Calculations on the band of the antisymmetric deformation of CH3 bonded to O (6 modes per cell) at the reacting site before the step O-Hf(OMe)3* + H2S → O-Hf(OMe)2(SH)* + MeOH (earlier: Hf(OMe)4 monomer binds at O-H and loses OMe as MeOH) on Q³ α-cristobalite SiO2(101) surface (4.9 SiOH nm⁻²) (A_cell = 1.6 nm²) with r2SCAN+rVV10 (remark: such values missed their lab check in r2SCAN+rVV10) yield a harmonic wavenumber of the band's lowest mode of 1485 cm-1 and a harmonic wavenumber of the band's highest mode of 1490 cm-1.
With r2SCAN+rVV10, we obtain for the reaction 1/2 F2(g) → F(surface) on initially bare Ag(111), after adsorbing 13.9 F per nm² (0.86 nm² cell) (remark: this method missed its lab check; a rebuilt layer, which a real surface needn't reach) a mean reaction energy (from zero up to this coverage) of -2.55 eV and a mean reaction energy (from 10.4 per nm² up to this coverage) of -2.34 eV.
With PBE0-D3(BJ)//ωB97X-D3(BJ), we obtain for the gas-phase dissociative electron attachment e⁻ + Mg(OH)(Me-amd) → Mg(Me-amd)⁻ + OH (Me-amd: N,N'-dimethylacetamidinato) (remark: not checked against measurements) a thermochemical threshold energy at 0 K of 4.20 eV.
With r2SCAN+rVV10, we obtain for a platinum-for-germanium substitution (Pt_Ge) in orthorhombic GeSe a distance from the Pt atom to its nearest neighbour, Ge (charge 0) of 2.43 Å, a displacement of the Pt atom from the lattice site (charge 0) of 1.51 Å, a distance from the Pt atom to its nearest neighbour, Ge (charge -2) of 2.47 Å, a displacement of the Pt atom from the lattice site (charge -2) of 1.10 Å, a distance from the Pt atom to its nearest neighbour, Ge (charge -3) of 2.42 Å and a displacement of the Pt atom from the lattice site (charge -3) of 1.08 Å.
With r2SCAN ΔSCF on r2SCAN+rVV10 geometries, we obtain for an O atom (bonded to 3 Si of the surface) of adsorbed atomic O on bare 4H-SiC(11-20) (coverage 0.93 × 10¹⁴ cm⁻²) (remark: not checked against measurements; a bond of the surface opens) a core-level O 1s binding-energy shift (relative to O bonded to 2 H in gaseous H2O) of -2.11 eV, an initial-state part of the O 1s shift (relative to O bonded to 2 H in gaseous H2O) of 2.03 eV and a final-state (screening) part of the O 1s shift (relative to O bonded to 2 H in gaseous H2O) of -4.14 eV.
Calculations on the reaction Ti(CH3)(NH2)Cp2* + H* → Ti(NH2)Cp2* + CH4* on N/Ti-terminated TiN(100) with rev-vdW-DF2 yield a Ti-C distance in the transition state (breaking bond) of 2.86 Å, a C-H distance in the transition state (forming bond) of 1.55 Å, a magnitude of the transition state's imaginary frequency (rigid slab) of 1177 cm-1, a net Bader charge on the adsorbate in the transition state of -0.16 e and a zero-point correction to the forward barrier of -0.01 eV.
With a mean-field microkinetic model on RPBE//rev-vdW-DF2 (worse than guessing on published processes), we obtain for Ru growth on Ru(10-15) by thermal ALD with Ru(acac)2(CO)2 as the precursor and O2 followed by H2 as co-reactants (doses: 10 Pa for 2 s then 100 Pa for 10 s then 100 Pa for 10 s, with 5 s purges, acac: acetylacetonate) (remark: this model missed its lab check; every site acts as a step edge in the model; the model has no sink for the precursor's carbon, so any that stays limits growth) a lowest temperature of the ALD window (scanned from 50 to 400 °C) of 175 °C.
With ωB97M-V/SMD//B3LYP-D4 with no outer waters, we obtain for [Zr(C3H2O4)2(OH)(H2O)2]⁻(aq) (pentagonal bipyramidal, singlet, ligand bound by 4 carboxyl O; ligand, in any protonation state: malonate) a lowest Wiberg bond order from Zr to the ligand's carboxyl O of 0.46, a highest Wiberg bond order from Zr to the ligand's carboxyl O of 0.52, a Wiberg bond order from Zr to hydroxide of 0.93 and a Wiberg bond order from Zr to water of 0.32.